DFT results

Crystal	Case	Theory	Surface energy per unit area [J/m2]
layered hexagonal AlN	(112̄0) face, 9.9 Å film	r2SCAN+D3(BJ)	2.5